First-principles data

| Crystal | Symmetry | Case | Method | Remark | Result |
|---|---|---|---|---|---|
| SrSnS3 | Pm-3m | - | r²SCAN | - | heat of formation -0.99 eV atom⁻¹ |
| PbVF₆ | R3̄m, No. 166 | - | GAM | - | heat of formation -2.70 eV atom⁻¹ |
| TbCo4Au | F-43m | - | GGA-PBEsol | - | DOS near EF (about ±0.2 eV) 2.042 states/eV per atom; spin polarisation near the Fermi level -86.97 %; largest local magnetic moment (spin contribution) 5.785 μ_B |
| CS₁₄ | R3̄m, No. 166 | P = 6 GPa | HSE06+D3(BJ) | doubtful | average electron effective mass 0.58 m_0 |
| CaMg₂CrSe₄ | Fmmm, No. 69 | - | GGA-PBEsol | not the ground state; doubtful: it relaxed to a cell whose proportions differ from the given one's by over 8% | heat of formation -1.12 eV atom⁻¹ |
| FeGe₂C₆P₆ | P3̄1m, No. 162 | - | r²SCAN+rVV10 | - | calculated band gap Eg 0.66 eV |
| HgMg₃S₂Te₂ | R3m, No. 160 | - | GGA-PBEsol | - | ρ_calc 4.395 g/cm^3; average nearest-neighbor distance ⟨dNN⟩ 2.571 angstrom; cell parameter a 4.296 angstrom; lattice constant c 42.05 angstrom; average distance from the Mg site to its 4 nearest neighbors 2.597 angstrom |
| Mg₃S₂Se | P4̄m2, No. 115 | - | GLLB-SC | - | calculated Eg^dir 5.477 eV |
| Al₂STe₂ | Imm2, No. 44 | - | HSEsol | - | average electron effective mass 0.35 m_0 |
| TaRuCu₃Pt | Cm, No. 8 | Cm ordered phase, 33% dissimilar pairs | GGA-PBEsol | - | heat of formation -0.03 eV atom⁻¹ |
| Co₃GaC | Pm3̄m, No. 221 | - | HSE06 | doubtful: the average over energy may be far from the value at the Fermi level itself, and can even change the other way | DOS near EF (about ±0.2 eV) 0.230 states/eV per atom |
| B₅H₉ | I4mm, No. 107 | - | LDA | doubtful: it includes the strain energy of another functional's geometry | heat of formation -0.09 eV atom⁻¹ |